Computed values

transition-state theory on rev-vdW-DF2//r²SCAN+rVV10 (no better than guessing on published processes) gives the initial uptake of tetrakis(dimethylamido)hafnium after the inhibitor 1,3-dimethylimidazol-2-ylidene (100 Pa; a full layer wherever it stays) on bare Ru(0001) versus amorphous HfO2 with 6.7 OH per nm² (precursor at 10 Pa) (remark: this method missed its lab check on sticking probabilities; first steps on ideal surfaces, not a film's selectivity; one patch of a glass that a learned potential made; this approach missed its lab check on selectivity; uptake on Ru(0001) is rough) a log10 of the uptake rate ratio of Ru(0001) to HfO2 at 150 °C of -38.6, a log10 of the uptake rate ratio of Ru(0001) to HfO2 at 250 °C of -33.3 and a log10 of the uptake rate ratio of Ru(0001) to HfO2 at 350 °C of -29.4.